Computed values

cubic NaTaO3 (Pm-3m); r2SCAN; shear modulus: 122 GPa; elastic modulus (E): 307 GPa; Poisson coefficient: 0.26; D_calc: 6.82 g/cm³; bulk modulus: 213 GPa; universal elastic anisotropy index: 0.94; vs observed: NaTaO3 (perovskite type, Pnma): density = 7.119 g/cm³ (X-ray cell volume)